crystal, space group, system, theory, result
orthorhombic TaVO₄, "Cmmm, No. 65", -, DFT (r2SCAN), electronic DOS in a window of about ±0.2 eV centered on the Fermi energy 0.341 states/eV per atom; spin polarization near the Fermi level 96.95 %; largest local spin magnetic moment μ_spin 1.479 Bohr magnetons
MgTe, -, "(101̄0)-oriented film, roughly 12 Å in thickness, outermost Te sites occupied by S", LAK, ionization potential (IP) 5.99 eV